C on Al's site in alpha-Al2O3 in R-3c (net spin 0 μB at charge +1 and 1 μB at charge 0) was studied in DD-r2SCAN + one-dimensional multiphonon theory with HSE06 coupling (remark: such values missed their lab check badly, and real capture can be far faster), where its σ_p(T = 300 K) for direct multiphonon capture of a hole at a defect of charge 0 equals 4.9e-24 cm².
Within transition-state theory with Eckart tunneling on ωB97M-V//ωB97X-D3(BJ), the gas-phase ligand exchange BCl2CH2CH3 + Zn(C2H5)2 → BCl(CH2CH3)2 + Zn(C2H5)Cl (remark: not checked against measurements) is found to have a log10 rate constant (cm3 molecule-1 s-1, 100 °C, high-P limit) of -17.5, a log10 rate constant (cm3 molecule-1 s-1, 200 °C, high-P limit) of -17.2, a log10 rate constant (cm3 molecule-1 s-1, 300 °C, high-P limit) of -16.9 and a log10 rate constant (cm3 molecule-1 s-1, 400 °C, high-P limit) of -16.7.
The reaction Ga-O + NH3 → Ga-NH2 + H-O of one molecule with one Ga-O bond in vitreous InGaZnO₄ (averaged over 3 representative bonds) was studied in PBE0-D3(BJ) on r2SCAN+rVV10 geometries (remark: barely checked against measurements; a learned potential made the glass; probably about 0.2 eV too low, to judge by coupled cluster on molecules; the search is unsure in glasses with a metal; at some sites the attacked bond doesn't fully break; at some sites it includes a lasting rearrangement of the glass), where its saddle-point energy (isolated molecule + pristine glass taken as zero) equals 2.22 eV.
a Re adatom on bare MgO(100) was studied in r2SCAN+rVV10 (remark: this method missed its lab check on barriers; assumes that the spin changes freely along the path), where its ΔE_hop, easy direction equals 0.473 eV.
A complex of a P monovacancy and a substitutional Zn impurity at the Ga site (VP–ZnGa) in cubic gallium monophosphide (charge +1, spin 1/2, about C3v symmetry, nucleus: P with 4 Ga at 2.32 to 2.39 Å, 2.32 Å from the atom with the most spin, mean of 3 alike) was studied in r2SCAN on HSE06 geometries (remark: this charge is never the stable one), where its site spin magnetisation (Voronoi-cell integration) equals 0.024 electrons.
Intact adsorbed AlMe3 on Si(100)-(2×1), with one F on each dimer atom (coverage 0.85 per nm²) was studied in r2SCAN on r2SCAN+rVV10 geometries (remark: at best metastable, as a reacted form is lower), where its vacuum level (VL) shift due to the adsorbate, referenced to the adsorbate-free surface equals 0.01 eV.
the reactant-side complex (gas-phase ligand exchange, NbF₅ + SiCl(CH₃)₃ → NbClF₄ + SiF(CH₃)₃) (calculated as a singlet) was studied in ωB97X-D3(BJ), where its Si-F bond distance (bond that forms during the reaction) equals 3.28 angstrom and its bond order (Mayer) of the Si–F bond formed on going from reactants to products equals 0.00.
Within LAK on r2SCAN geometries, Tl-substituted diamond (Fd-3m, Tl/(Tl+C) = 1.56%, Tl content 2.8×10²¹ cm⁻³) (periodic dopants in charge state q = 0, undoped lattice parameters from r2SCAN, w/o SOC) (remark: not checked against measurements; the valence band edge is ill-defined) is found to have a calculated band center of the lowest spin-minority impurity band in the band gap, measured from the valence band maximum of 0.92 eV, a calculated lower edge of the lowest minority-spin in-gap impurity band relative to the VBM of 0.70 eV, a calculated maximum energy of the lowest minority-spin defect band in the gap above the valence band edge of 1.66 eV, an occupancy of the lowest minority-spin impurity band in the band gap of 96 %, a share on Tl of the lowest minority-spin impurity band in the gap of 29 % and a projection of the lowest minority-spin in-gap impurity band onto the atoms adjacent to Tl of 39 %.
Pt in an interstitial position (Ptᵢ) in rhombohedral barium metatitanate in R3m, rhombohedral was studied in r2SCAN with HSE06 band edges (remark: a lower state may be missing; the carriers may be the host's own; a charge may not be stable; a further charge may be stable), where its max. stable charge state q equals 5 e.
Within r2SCAN on HSE06 geometries, a complex of a substitutional N impurity at the O site and a substitutional La impurity at the Zr site (NO–LaZr) in zircon (ZrSiO₄) (charge 0, spin 1, about Cs symmetry, nucleus: N with 1 Si at 1.79 Å, 1 Zr at 2.29 Å and 1 La at 2.67 Å, part of the defect and with the most spin) (remark: the ground state is unsure; in a test radical the isotropic part was over 25% off the all-electron value) is found to have an isotropic part of the nitrogen-14 hyperfine tensor of 45.3 MHz and a dipolar hyperfine coupling T of ¹⁴N (A∥ = A_iso + 2T) of -20.3 MHz.
Vacancy-assisted diffusion of substitutional S on O sites in anatase (titanium(IV) oxide) (path: the lowest for long-range travel, charge +2) was studied in HSE06 (remark: a rival form or path lies close; not checked against measurements), where its lowest eigenvalue of the saddle-point elastic dipole tensor relative to the orientation-averaged ground state (positive for lattice expansion) equals -3.3 eV, its middle principal value of the elastic dipole difference between the transition state and the orientational average of the ground state, positive for expansion equals 4.6 eV and its maximum eigenvalue of the elastic dipole difference P_saddle − ⟨P_gs⟩, with ⟨ ⟩ the average over orientations (positive = expansive) equals 7.6 eV.
Within r2SCAN, interstitial C next to interstitial H in C in Fd-3m (charge 0, Cs symmetry, atom: the defect's H, with 1 C as neighbours) is found to have a largest principal self-force constant with all other atoms frozen of 50.2 eV/Å², an on-site force constant along the intermediate principal axis (all other atoms fixed) of 11.7 eV/Å², an on-site force constant along the softest direction (all other atoms fixed) of 10.6 eV/Å² and a harmonic zero-point energy difference (H minus D) of 127 meV.
Within transition-state theory with Eckart tunneling on ωB97M-V//ωB97X-D3(BJ), the gas-phase protolysis Zr(CH3O)2Cl2 + CH3OH → Zr(CH3O)3Cl + HCl (remark: this method missed its lab check on rates) is found to have a log10 rate constant (cm3 molecule-1 s-1, 100 °C, high-P limit) of -16.3, a log10 rate constant (cm3 molecule-1 s-1, 200 °C, high-P limit) of -15.9, a log10 rate constant (cm3 molecule-1 s-1, 300 °C, high-P limit) of -15.7 and a log10 rate constant (cm3 molecule-1 s-1, 400 °C, high-P limit) of -15.5.
Within ωB97M-V/SMD//B3LYP-D4, HF attack on an Al(NH₂)₂(NH₃)-NHAl(NH₂)₂(NH₃) cluster representing AlN with Al–N bond rupture in aqueous medium (with 3 extra explicit water molecules and 1 M etchant, route where the new group first attaches to the metal) (remark: this method missed its lab check; includes the metal's uptake of water; the metal may hold too few waters; forms with a further bridge, which can be much lower, were left out) is found to have a G(reactant complex) − G(separated reactants) at 25 °C of -260.5 kJ mol⁻¹, a relative Gibbs energy of TS1 (Al-F formation, 25 °C, separated reactants taken as zero) of -218.2 kJ mol⁻¹, a Gibbs free energy of the intermediate (bond intact, new non-water ligand on the metal) relative to the separated reactants at 25 °C of -266.7 kJ mol⁻¹, a Gibbs energy of the Al–N cleavage transition state (TS2) at 25 °C measured from the reactants at infinite separation of -221.0 kJ mol⁻¹ and a Gibbs energy ΔG of the post-reactive complex relative to the reactants at infinite separation (25 °C) of -280.3 kJ mol⁻¹.
Within optB88-vdW//rev-vdW-DF2, Al(N(CH3)2)3 adsorbed on Al/Ni-terminated NiAl(110) precovered with 1.2 iPr-dad per nm² (1.64 nm² cell, iPr-dad: 1,4-diisopropyl-1,4-diazabutadiene) (remark: the same calculation in rev-vdW-DF2 missed its lab check on clean surfaces) is found to have an adsorption energy E_ads (negative = bound) of -2.28 eV and a ΔE_ads relative to the clean surface (positive = weaker adsorption) of 0.41 eV.
Within ωB97M-V//r2SCAN+rVV10, the etch step *InF + F2(g) → *InF-F + F (on 1 P), where F is shared with In (F2 splitting its F-F bond; once the site has reacted with 1 F2) on bare InP(110) (1.47 nm² cell) (remark: not checked against measurements; a barrierless path may exist; a higher saddle may lie on the way; a lower path may exist; the saddle covers only a later part of the step) is found to have a transition-state energy relative to the initial state of the path of 0.13 eV and a saddle-point energy relative to the separated reactants of -5.85 eV.
a regular Ge-Ge bond near the interface of nitrided GeO2 on Ge(001) (1.1 Å into the Ge from interface 2) was studied in TASK (remark: one site in one model; shallow levels aren't counted), where its single stable charge state over the full range of E_F in the Ge gap equals 0.00 e.
Within r2SCAN ΔSCF on r2SCAN+rVV10 geometries, a surface O atom (bonded to 2 Zn, and to Cl of the adsorbate; level with the adsorbate-free surface's top heavy atom) beside reacted ClF3 (split into ClF2 (on O and Zn) and F (on Zn)) on clean wurtzite ZnO(101̄0) (0.75 nm⁻² coverage) (remark: its lab check passed, but had no case like this; other products may be lower; less sure, as electrons probably drifted into a level that the hole pulls down) is found to have an O 1s BE (vs. E_vac of the adsorbate-free surface, one-point calibration to experiment) of 538.44 eV, a XPS chemical shift of O 1s from the substrate component of 2.97 eV and a final-state contribution to the O 1s core-level shift relative to the substrate peak of 0.33 eV.
Within PBEsol, monoclinic (P21/c) Hf0.5Zr0.5O2 with Ba on 6.25% of the cation sites and compensating vacancies on 3.12% of the O sites (clamped to the polar phase's (001) plane at -2% biaxial strain, in its own lowest orientation, one quasi-random Hf15Zr15Ba2O62 cell) (remark: not checked against measurements) is found to have a total energy difference with respect to the Pca2_1 ferroelectric film of -20.0 meV per formula unit.
Within PBEsol ΔSCF on r2SCAN+rVV10 geometries, a C atom (bonded to 3 H and C; one of 2 alike) of intact adsorbed iPrOH on unpassivated germanium (100) in the p(2×2) tilted-dimer structure (0.78 nm⁻² coverage) (remark: not checked against measurements) is found to have a core-level C 1s binding-energy shift relative to C bonded to 3 H and C in gaseous iPrOH, a mean over 2 such atoms of -0.93 eV.
Within r2SCAN, Nb segregated to the coincidence interface between Mo(110) and Ti(0001) (solute substituted into the most open Mo site, one per 1.05 nm², 15:14 surface cells matched, rotation angle 0.4°, Ti strains 1.4% and -0.6%) (remark: not checked against measurements; an idealized interface, with no sites tried inside the Ti; the partner has distorted; may depend strongly on the coverage) is found to have a solute segregation energy, referenced to a substitutional site in bulk Mo (negative values favour segregation) of 0.19 eV.
Within r2SCAN, SiC in P63mc (6H polytype, in shear on (0001) along [1-100], other stresses relaxed) is found to have a volume strain ε_V under 1.4% applied shear strain of 0.0 %, a volume strain ε_V under 3.5% applied shear strain of 0.0 %, a volume strain ε_V under 7% applied shear strain of 0.0 %, a volume strain ε_V under 10.5% applied shear strain of -0.1 %, a volume strain ε_V under 14% applied shear strain of -0.1 % and a volume strain ε_V under 17.5% applied shear strain of -0.3 %.
Within HSE06, polar orthorhombic (Pca21) Hf0.5Zr0.5O2 with Tm on 12.5% of the cation sites and compensating vacancies on 3.12% of the O sites (stress-free, one quasi-random Hf14Zr14Tm4O62 cell, single domain, axis 1 the long one and 3 along the polarization as counted from fluorite) (remark: not checked against measurements) is found to have a d31 of 1.5 pm/V, a d32 of -2.9 pm/V, a d15 of 3.2 pm/V and a d24 of 8.8 pm/V.
The band of the bend of OH bonded to Si (mixed with the Si-O stretch of OH bonded to Si; the higher in wavenumber of 2 such; one mode per cell) at the reacting site before the step O-HfCl3* + tBuOH → O-HfCl2(OtBu)* + HCl (earlier: HfCl4 binds at O-H and loses Cl as HCl) on hydroxylated α-cristobalite SiO₂(101) (single silanols, 4.9 OH/nm²) (cell area 1.6 nm²) was studied in PBEsol (remark: not checked against measurements), where its infrared intensity I_⊥ (per cell, field perpendicular to the surface plane) equals 57 km/mol.